Simulation summary

Q: What does vdW-DF3-opt2 give for ZrPtSe₃Te (space group P3m1) (with the lattice vectors of HfZrSe₃Te)?
A: The average DOS within approximately ±0.2 eV of the Fermi level is 0.166 states/eV per atom.

Q: What does GAM give for PbSiGe₂ (space group Pmm2) (with the lattice vectors of SnSiGe₂)?
A: The average DOS within approximately ±0.2 eV of the Fermi level is 0.058 states/eV per atom.

Task: estimate the HSE06 hybrid DFT result for Sn₂LaGe₂ (space group P3̄m1).
Answer: average DOS within approximately ±0.2 eV of the Fermi level 0.514 states/eV per atom

Q: What does HSE06 hybrid DFT give for Pb₃Ge₅ (space group Amm2) ((010) biaxial strain, ε∥ = +2.25%, ε⊥ = 0)?
A: The average DOS within approximately ±0.2 eV of the Fermi level is 0.150 states/eV per atom, the E(ε) − E(0) is 9.357 meV atom⁻¹ and the average in-plane stress (tensile positive) is 2.186 GPa.